an extra Mo atom in organosilicate glass (SiCOH) with two methyl groups to three Si (charge 0, mean over cells' lowest sites) was studied in r²SCAN (remark: this method missed its lab check; the glass is a bond-switching model), where its nearest-neighbor distance of Mo equals 1.73 Å.